Compound & System & Functional & Remark & Arrhenius activation energy of the reaction from the adsorbed state at 250 °C [eV] & Base-10 logarithm of the unimolecular rate constant from the adsorbed state in s⁻¹ at 250 °C & log10 of the reverse rate constant in s⁻¹ at 250 °C & log10 of the reactive uptake coefficient at 250 °C \\
\hline
methylated a-SiO$_2$ slab modeling SiOCH, bearing 2.8 Si-CH$_3$ groups and 1.4 OH groups per nm² & reaction O-H* + Ru(EtCp)(dmpd) → O-Ru(EtCp)* + Hdmpd (Ru(EtCp)(dmpd) = (2,4-dimethylpentadienyl)(ethylcyclopentadienyl)ruthenium) at a full inhibitor layer of acetic acid (bound by AcOH + OH* → C2H3O2* + H2O; 0.7 per nm²), surface cell area 1.45 nm², p = 10 Pa & transition-state theory on optB88-vdW//r²SCAN+rVV10 & not checked against measurements; one patch of a glass that a learned potential made; the slab may have a lower form; the top may be a constrained point on the way into the layer; with estimated vibrations & 1.37 & -0.1 & 7.7 & -12.8 \\